Computed values

With r2SCAN+rVV10, we obtain for a neutral Se vacancy in Bi4As2Se3 (#164) a total magnetic moment change ΔM upon vacancy formation of 0.00 μ_B.